Task: estimate the GGA-PBEsol result for orthorhombic Al3B2As5 [Imm2] ((100)-plane biaxial strain: +1.5%).
Answer: frequency of the lowest Γ-point optical mode (negative values denote imaginary frequencies) 73.59 cm^-1

Task: estimate the B1WC result for scheelite-type zirconium germanate.
Answer: calculated band gap E_g 5.57 eV

Task: estimate the r²SCAN result for rhombohedral Ag2Pd3Sn2 [R3m] (at the lattice parameters of Mg2Pd3Sn2).
Answer: basal-plane ρ_e-ph at 300 K 8.696 μΩ cm, phonon-limited resistivity along the c axis at 300 K 21.95 μΩ cm, λ 0.264 and electron mean free path at 300 K 13.97 nm

Q: What does GGA-PBEsol give for tetragonal LaPdMnGe2 [I-4m2] ((110)-plane biaxial strain: +1%)?
A: The net magnetization is 0.74 Bohr magnetons per atom.

Task: estimate the DFT-LDA result for tetragonal KTiF2Cl2 [P4/mmm].
Answer: density of states within about 0.4 eV of the Fermi energy 0.402 states/eV per atom, degree of spin polarisation around E_F 91.73 % and largest local magnetic moment (spin contribution) 0.906 Bohr magnetons

Task: estimate the PET-OMAD-S (machine-learned potential) result for Sr2IrH5 [I4mm] (+3.6% uniaxial strain along [001], other dimensions held).
Answer: frequency of the lowest Γ-point optical mode (negative values denote imaginary frequencies) 112.0 cm^-1

Task: estimate the DFT-LDA result for rhombohedral Hg4Cd3Se2Te5 [R3m].
Answer: calculated band gap E_g 0.00 eV

Task: estimate the r²SCAN result for Ba3SrSSe3 [Pmmm].
Answer: formation energy from the elements -2.39 eV per atom

Task: estimate the HSE result for TaNiSi4 [R-3m].
Answer: calculated band gap E_g 0.00 eV

Task: estimate the DFT-LDA result for monoclinic BaP [C2/m] (remark: doubtful: it includes the strain energy of another functional's geometry).
Answer: formation energy from the elements -1.03 eV per atom

Task: estimate the r2SCAN+D4 result for rhombohedral Cd2Zn3S4Te [R3m] (remark: doubtful: the gap is so narrow that the bands may be crossed or inverted).
Answer: calculated band gap E_g 0.04 eV

Task: estimate the HSE result for orthorhombic SnSi2CGe2 [Imm2].
Answer: calculated band gap E_g 0.00 eV

Q: What does EAM (force field) give for Ni2CuAl [Fm-3m]?
A: The modulus of rigidity (Hill average) is 30.53 GPa, the Young's modulus (Voigt–Reuss–Hill average) is 82.62 GPa, the ΔE (vs. P4/mmm phase) is 21.45 meV/atom and the ν (Hill average) is 0.353.

Q: What does MS-PBEl give for Ta2GaC MAX phase [P63/mmc] (-1.2% biaxial strain in the (0001) plane)?
A: The density of states within about 0.2 eV of the Fermi energy is 0.363 states/eV per atom, the energy relative to the unstrained structure is 3.637 meV/atom and the average of the two in-plane principal stresses (tension taken as positive) is -3.670 GPa.

Q: What does HSE give for GaAs [P42/mnm] (+3.6% biaxial strain in the (001) plane, other dimensions held)?
A: The calculated band gap E_g is 0.71 eV.
As measured, unstrained GaAs (cubic, F-43m) has a band gap of 1.4 eV (298 K).

Task: estimate the MACE-MPA-0 (machine-learned potential) result for rhombohedral GaInS2 [R-3m].
Answer: V/N 21.7 Å³/atom